crystal, space group, case, functional, result
Sr4NiPtCu2P4, #44, "+2% biaxial strain in the (001) plane, other dimensions held", MACE-MPA-0 (machine-learned potential), ΔE vs. the undeformed cell 7.929 meV per atom; mean in-plane stress σ_∥ (positive = tensile) 2.875 GPa
ordered Mo0.75W0.25O3, #8, -2.4% biaxial strain in the (001) plane, r2SCAN+SOC, ΔE vs. the undeformed cell 9.879 meV per atom; mean in-plane stress σ_∥ (positive = tensile) -5.079 GPa
Tl2ZrF6, #164, +3% biaxial strain in the (0001) plane, vdW-DF2, ΔE vs. the undeformed cell 5.284 meV per atom; mean in-plane stress σ_∥ (positive = tensile) 1.511 GPa
NiPtAg2O4, P2/m, +3% uniaxial strain along [010], PBEsol, "ΔE vs. the undeformed cell 6.652 meV per atom; uniaxial stress (+ tensile, − compressive) 5.577 GPa"
ordered Ge0.5Si0.5O2, #65, -2% biaxial strain in the (001) plane, PBEsol, ΔE vs. the undeformed cell 10.40 meV per atom; mean in-plane stress σ_∥ (positive = tensile) -9.913 GPa
Hf2ZrS2Se4, #12, -3% biaxial strain in the (001) plane, rev-vdW-DF2, ΔE vs. the undeformed cell 11.46 meV per atom; mean in-plane stress σ_∥ (positive = tensile) -2.700 GPa
InGa6As5Sb2, #44, +1% biaxial strain in the (001) plane, r²SCAN, ΔE vs. the undeformed cell 1.626 meV per atom; mean in-plane stress σ_∥ (positive = tensile) 1.014 GPa
rock-salt CaO, Fm-3m, -2% biaxial strain in the (111) plane, PET-OMAD-S (machine-learned potential), ΔE vs. the undeformed cell 8.181 meV per atom; mean in-plane stress σ_∥ (positive = tensile) -4.969 GPa
YInAl2N4, #82, "+4.5% biaxial strain in the (001) plane, other dimensions held", LDA, ΔE vs. the undeformed cell 54.10 meV per atom; mean in-plane stress σ_∥ (positive = tensile) 13.62 GPa
Mg2NiN2, #12, +1.5% biaxial strain in the (001) plane, HSE06, ΔE vs. the undeformed cell 4.123 meV per atom; mean in-plane stress σ_∥ (positive = tensile) 3.542 GPa
MnP-type nickel monosilicide, -, +1% biaxial strain in the (100) plane, HSE06, ΔE vs. the undeformed cell 1.961 meV per atom; mean in-plane stress σ_∥ (positive = tensile) 2.230 GPa
CuPt-type In0.5Al0.5P, -, +1% uniaxial strain along [0001], GFN1-xTB (tight binding), "ΔE vs. the undeformed cell 0.758 meV per atom; uniaxial stress (+ tensile, − compressive) 0.998 GPa"
GaAl2PAs2, I-4m2, -1% uniaxial strain along [001], r²SCAN, "ΔE vs. the undeformed cell 0.589 meV per atom; uniaxial stress (+ tensile, − compressive) -0.831 GPa"
wurtzite BeO, P63mc, -1% biaxial strain in the (10-10) plane, WC, ΔE vs. the undeformed cell 2.424 meV per atom; mean in-plane stress σ_∥ (positive = tensile) -5.026 GPa
LiCuSc2Se4, #121, +1.8% shear strain between [100] and [001], PBEsol, ΔE vs. the undeformed cell 0.270 meV per atom; tangential stress 0.196 GPa
ilmenite-type LN, -, +1% biaxial strain in the (0001) plane, r2SCAN+D3(BJ)-ATM, ΔE vs. the undeformed cell 2.277 meV per atom; mean in-plane stress σ_∥ (positive = tensile) 3.274 GPa
ZrSn2S5Se, #156, "+1.6% biaxial strain in the (0001) plane, other dimensions held", rVV10, ΔE vs. the undeformed cell 5.436 meV per atom; mean in-plane stress σ_∥ (positive = tensile) 2.188 GPa
Hg3SeTe2, #119, -2.25% uniaxial strain along [100], PET-OMAD-S (machine-learned potential), "ΔE vs. the undeformed cell 1.925 meV per atom; uniaxial stress (+ tensile, − compressive) -0.833 GPa"
LiScPb2O6, #146, "+1.6% uniaxial strain along [11-20], other dimensions held", r²SCAN, "ΔE vs. the undeformed cell 1.959 meV per atom; uniaxial stress (+ tensile, − compressive) 3.088 GPa"
Sc2InN3, #71, +3% uniaxial strain along [100], r²SCAN, "ΔE vs. the undeformed cell 11.01 meV per atom; uniaxial stress (+ tensile, − compressive) 9.907 GPa"
Sr3Al2As3P, C2, -2.4% uniaxial strain along [100], r²SCAN, "ΔE vs. the undeformed cell 3.930 meV per atom; uniaxial stress (+ tensile, − compressive) -1.944 GPa"
NaSr2LaSe4, P2/m, -1.5% biaxial strain in the (001) plane, r²SCAN, ΔE vs. the undeformed cell 3.298 meV per atom; mean in-plane stress σ_∥ (positive = tensile) -1.217 GPa
w-boron nitride, -, "-4.5% uniaxial strain along [11-20], other dimensions held", non-SCC DFTB (tight binding), "ΔE vs. the undeformed cell 32.05 meV per atom; uniaxial stress (+ tensile, − compressive) -38.52 GPa"
Pb2Cd2S3Te, #6, +4.5% uniaxial strain along [010], r²SCAN, "ΔE vs. the undeformed cell 6.237 meV per atom; uniaxial stress (+ tensile, − compressive) 1.434 GPa"
CaLaPdZn2, Imm2, "+2.4% biaxial strain in the (100) plane, other dimensions held", SevenNet-l3i5 (machine-learned potential), ΔE vs. the undeformed cell 7.882 meV per atom; mean in-plane stress σ_∥ (positive = tensile) 2.131 GPa
CsSrCO3F, #187, +1.5% biaxial strain in the (11-20) plane, r²SCAN, ΔE vs. the undeformed cell 2.152 meV per atom; mean in-plane stress σ_∥ (positive = tensile) 1.271 GPa
cooperite (platinum monosulfide), -, -0.5% uniaxial strain along [100], PBEsol, "ΔE vs. the undeformed cell 0.293 meV per atom; uniaxial stress (+ tensile, − compressive) -0.761 GPa"
Sr2Lu2Cu2Se3S3, Cm, -1.5% uniaxial strain along [010], PBEsol, "ΔE vs. the undeformed cell 1.829 meV per atom; uniaxial stress (+ tensile, − compressive) -1.817 GPa"
α-NaFeO2-type SrHfN2, R-3m, -2% biaxial strain in the (0001) plane, CHGNet 0.3.0 (machine-learned potential), ΔE vs. the undeformed cell 10.15 meV per atom; mean in-plane stress σ_∥ (positive = tensile) -5.909 GPa
SnGeSe4, C2/m, "+1.5% biaxial strain in the (100) plane, other dimensions held", LDA, ΔE vs. the undeformed cell 4.707 meV per atom; mean in-plane stress σ_∥ (positive = tensile) 2.176 GPa
SrZrPd2, P4/mmm, -0.5% biaxial strain in the (001) plane, PET-OMAD-S (machine-learned potential), ΔE vs. the undeformed cell 0.511 meV per atom; mean in-plane stress σ_∥ (positive = tensile) -0.767 GPa
YPdP, #194, "+3% biaxial strain in the (0001) plane, other dimensions held", r²SCAN, ΔE vs. the undeformed cell 32.13 meV per atom; mean in-plane stress σ_∥ (positive = tensile) 8.687 GPa